DFT results

Crystal	System	Method	Remark	Spin-up minus spin-down s-electron count in the atomic PAW sphere [electrons]	p-orbital spin population in the atom's PAW sphere [electrons]
low-density a-InGaZnO₄ (ρ = 5.53 g/cm³)	O atom (neighbours Zn at 1.91 Å (which has 4 O), Zn at 2.07 Å (5 O), In at 2.14 Å (4 O), In at 2.23 Å (5 O); 2.37 Å from the defect) at an O vacancy (charge +1; the missing O was bonded to 2 In and 2 Zn; nearest metals In at 1.9 Å, In at 2.2 Å, Zn at 2.4 Å, Zn at 3.1 Å and Zn at 3.6 Å)	r²SCAN	a learned potential made the glass; this form is never the stable one in HSE06	0.006	0.041